Calculated properties

## SrAg2AlSe4 (I222), (001) surface, 7.8 Å film
PBEsol results
γ_surf: 0.37 J/m^2

## Mg2Pb2SnS5 (R-3m), (11-20) surface, 3.9 Å film
TASK results
E_vac − E_VBM: 5.37 eV

## RbGaBiH (P3m1, trigonal)
SG4 results
heat of formation: -0.20 eV/atom

## Zr6C5O (C2/m, monoclinic), (010) face, thickness t = 14.8 Å
r2SCAN results
γ_surf: 3.93 J/m^2

## LaNb2O6 (C2/m), (110) surface, 11.0 Å film
PBEsol results
work function: 3.38 eV

## USeO5 (P21/m, monoclinic), two-dimensional (2D) nanosheet, 2L
r2SCAN+D3(BJ) results
cleavage energy E_cl: 0.44 J/m^2

## Pt2NiCu5 (Pmmm, orthorhombic), neutral Cu monovacancy (site 4 of 4), relative to the pure elements, supercell of 32 atoms
r2SCAN results
ΔE_f: 1.33 eV

## Nb2PtSi2 (P4/mbm, tetragonal), neutral Si monovacancy, 30-atom simulation cell
rev-vdW-DF2 results
density of electronic states g(E) within roughly 0.4 eV on either side of the Fermi level: 0.571 states/eV per atom